{"formula": "HfSnSe3Te", "sg": "Cm, #8", "case": "+3% biaxial strain in the (100) plane", "xc": "PBE+D3(BJ)", "lattice constant a [Å]": 13.95, "b [Å]": 3.854, "unit-cell parameter c [Å]": 7.102, "D_calc [g cm⁻³]": 6.681, "mean nearest-neighbor separation [Å]": 2.740, "shortest bond length from Hf to its first coordination sphere [Å]": 2.668}
{"formula": "ordered Ta0.75Nb0.25Ru", "sg": "I4/mmm, #139", "xc": "DFT (PBE)", "lattice constant a [Å]": 4.332, "unit-cell parameter c [Å]": 13.68, "D_calc [g cm⁻³]": 13.45, "mean nearest-neighbor separation [Å]": 2.726, "shortest bond length from Ru to its first coordination sphere [Å]": 2.693, "maximum distance from Ru to its first-shell neighbors [Å]": 3.208}
{"formula": "GeSi2O6", "sg": "C2, #5", "xc": "DFT (PBE)", "lattice constant a [Å]": 8.807, "b [Å]": 5.005, "unit-cell parameter c [Å]": 5.575, "D_calc [g cm⁻³]": 3.038, "mean nearest-neighbor separation [Å]": 1.645, "conventional unit cell angle β [degrees]": 90.69}
{"formula": "ordered ZnS0.75Te0.25", "sg": "Cm, #8", "xc": "r2SCAN meta-GGA", "lattice constant a [Å]": 14.60, "b [Å]": 3.944, "unit-cell parameter c [Å]": 6.799, "D_calc [g cm⁻³]": 4.649, "mean nearest-neighbor separation [Å]": 2.376, "conventional unit cell angle β [degrees]": 117.7}
{"formula": "ordered Mg0.5Zn0.5Te", "sg": "P3m1, #156", "case": "+2% biaxial strain in the (0001) plane", "xc": "DFT (PBE)", "lattice constant a [Å]": 4.563, "unit-cell parameter c [Å]": 7.292, "D_calc [g cm⁻³]": 4.357, "mean nearest-neighbor separation [Å]": 2.734, "shortest bond length from Zn to its first coordination sphere [Å]": 2.688, "maximum distance from Zn to its first-shell neighbors [Å]": 2.759}
{"formula": "GeBiSbTe4", "sg": "C2/m, #12", "case": "-2% biaxial strain in the (001) plane", "xc": "DFT (PBE)", "lattice constant a [Å]": 26.38, "b [Å]": 4.258, "unit-cell parameter c [Å]": 7.720, "D_calc [g cm⁻³]": 7.045, "mean nearest-neighbor separation [Å]": 2.996, "shortest bond length from Bi to its first coordination sphere [Å]": 3.072}
{"formula": "Hf2ZrNbO8", "sg": "Pmm2, #25", "case": "+2% biaxial strain in the (001) plane", "xc": "DFT (PBE)", "lattice constant a [Å]": 3.663, "b [Å]": 3.663, "unit-cell parameter c [Å]": 10.32, "D_calc [g cm⁻³]": 8.024, "mean nearest-neighbor separation [Å]": 2.082, "shortest bond length from O to its first coordination sphere [Å]": 2.065}
{"formula": "ordered Ta0.5Nb0.5P", "sg": "Pmm2, #25", "case": "+1% uniaxial strain along [010]", "xc": "DFT (PBEsol)", "lattice constant a [Å]": 3.304, "b [Å]": 3.349, "unit-cell parameter c [Å]": 11.25, "D_calc [g cm⁻³]": 8.963, "mean nearest-neighbor separation [Å]": 2.516, "shortest bond length from Nb to its first coordination sphere [Å]": 2.514}
{"formula": "TaWMo2Se8", "sg": "Pmm2, #25", "case": "+1.5% biaxial strain in the (010) plane", "xc": "r2SCAN+D3(BJ)", "lattice constant a [Å]": 3.392, "b [Å]": 12.85, "unit-cell parameter c [Å]": 5.877, "D_calc [g cm⁻³]": 7.706, "mean nearest-neighbor separation [Å]": 2.548, "shortest bond length from W to its first coordination sphere [Å]": 2.542}
{"formula": "ordered Zn0.5Cd0.5Al2O4", "sg": "F-43m, #216", "xc": "DFT (PBE)", "lattice constant a [Å]": 8.337, "D_calc [g cm⁻³]": 4.742, "mean nearest-neighbor separation [Å]": 1.958}
{"formula": "Al6NP3Sb2", "sg": "P3m1, #156", "xc": "r2SCAN meta-GGA", "lattice constant a [Å]": 3.912, "unit-cell parameter c [Å]": 19.40, "D_calc [g cm⁻³]": 3.309, "mean nearest-neighbor separation [Å]": 2.320}
{"formula": "NbW3S8", "sg": "Pmm2", "xc": "PBE+D3(BJ)", "lattice constant a [Å]": 3.189, "b [Å]": 11.98, "unit-cell parameter c [Å]": 5.532, "D_calc [g cm⁻³]": 7.078, "mean nearest-neighbor separation [Å]": 2.413}
{"formula": "KCoMo2O8", "sg": "C2/m", "xc": "PBE+U", "lattice constant a [Å]": 9.892, "b [Å]": 5.727, "unit-cell parameter c [Å]": 7.302, "conventional unit cell angle β [degrees]": 91.80}
{"formula": "Ca3AsPO8", "sg": "R3m", "xc": "DFT (PBEsol)", "lattice constant a [Å]": 5.370, "unit-cell parameter c [Å]": 18.70, "D_calc [g cm⁻³]": 3.778, "mean nearest-neighbor separation [Å]": 1.776}
{"formula": "Hf2NbSiO8", "sg": "P-4m2, #115", "case": "at 1.5 GPa", "xc": "DFT (PBE)", "lattice constant a [Å]": 3.488, "unit-cell parameter c [Å]": 10.51, "D_calc [g cm⁻³]": 7.868, "mean nearest-neighbor separation [Å]": 1.972, "mean Nb-site bond distance (CN = 4) [Å]": 1.979}
{"formula": "CsHgAs3O6", "sg": "R3, #146", "xc": "r2SCAN meta-GGA", "lattice constant a [Å]": 9.802, "unit-cell parameter c [Å]": 7.964, "D_calc [g cm⁻³]": 4.919, "mean nearest-neighbor separation [Å]": 1.906, "shortest bond length from O to its first coordination sphere [Å]": 1.681, "maximum distance from O to its first-shell neighbors [Å]": 1.824}